## CrSbO3 (space group Pnma)
r2SCAN+U results
largest atomic moment: 2.44 μB
magnetisation: 0.00 T
lead of parallel spins over the best other order: -4 meV per magnetic atom

## Ba2TaO3N (space group Cmc21), no spin
r²SCAN results
volume: 16 Å³/atom

## KLi2CrF6 (space group P-31m)
r2SCAN+U results
net magnetic moment: 0.3 μB/atom

## SrNi3O6 (space group Cmcm)
r2SCAN+rVV10 results
largest atomic moment: 1.59 μB
magnetisation: 0.00 T
lead of parallel spins over the best other order: -7 meV per magnetic atom